Q: What does r2SCAN meta-GGA give for Mn at the Σ5 (210)[001] symmetric tilt grain boundary in fcc Ir (substituting for Ir 1.2 Å from the boundary plane, one solute atom per 0.83 nm²) (remark: this method missed its lab check)?
A: The impurity segregation energy with respect to the substitutional position in bulk Ir (negative = attractive) is -0.04 eV.